r2SCAN+U+rVV10 gives trigonal Zn$_{3}$MnO$_{4}$ [P3m1] (substrate: ZnO(0001)) an ε$_{misfit}$ on ZnO(0001) (best simple lattice match) of 0.6 %, an epitaxial strain on ZnO(0001) at the optimal symmetry-conserving lattice match of 0.6 %, an in-plane strain for the best simple symmetry-conserving match to (0001)-oriented ZnO of 0.6 % and a minimum coincidence cell area A$_{min}$ on ZnO(0001) for misfit up to 2% of 9.00 Å².